First-principles data

At the DFT-HSE06 level, Ga₄C₂SSe [#82] (fixed Al₄C₂SSe cell) shows a calculated smallest valence-to-conduction band gap at the same k-point of 2.183 eV. According to vdW-DF2, Ag2CdGeSe3Te [Cm] (-0.8% biaxial strain in the (010) plane) has a lowest zone-centre optic mode frequency (negative when imaginary) of 20.95 cm^-1. According to BLYP, FeNi2Te4 [C2/m] (+3% biaxial strain in the (001) plane, other dimensions held) has a magnetic moment per atom of 0.29 Bohr magnetons per atom. At the PET-OMat-S (machine-learned potential) level, Sc2AsTe [P63/mmc] (-3% biaxial strain in the (0001) plane) shows an energy difference ΔE with respect to the unstrained lattice of 14.71 meV per atom and an average in-plane normal stress (+ tensile, − compressive) of -3.483 GPa. According to DFT (LDA), Sn3Se4Te2 [P3m1] (at 1 GPa) (remark: doubtful: it relaxed to a cell whose proportions differ from the given one's by over 8%) has a volume per atom of 25.2 Å³ per atom. At the WC level, Sc2O2Te [P-3m1] shows an electronic DOS in a window of about ±0.2 eV centered on the Fermi energy of 0.102 states/eV per atom. According to rVV10, Nb₂SnSSe₅ [#156] (remark: without LO-TO splitting) has a highest Γ-point phonon frequency of 320 cm^-1. According to PET-OMat-S (machine-learned potential), KInS₂ [#156] has a lowest zone-centre optic mode frequency (negative when imaginary) of 62.96 cm^-1. At the DFT-HSE06 level, CaMgAl [#74] shows a bulk modulus B of 41 GPa. At the OFR2 level, VRu₂ [#71] (under biaxial strain of -0.8% in the (100) plane) shows a volume per atom of 13.3 Å³ per atom. At the DFT-PBEsol level, Ba₃Mg₃AsN₂H₃ [#146] (remark: doubtful) shows a relative permittivity ε_r (electronic contribution, averaged over directions) of 7.977 and a direction-averaged n(0) of 2.824. According to DFT-PBEsol, BaAu2Sn [R-3m] has an electronic DOS in a window of about ±0.2 eV centered on the Fermi energy of 0.458 states/eV per atom, an average band velocity magnitude at E_F of 6.765 10⁵ m/s, a G_Hill of 18.83 GPa, an isotropic Young's modulus in the Voigt–Reuss–Hill (VRH) scheme of 50.40 GPa, a C11 of 87.84 GPa and a C12 of 45.03 GPa.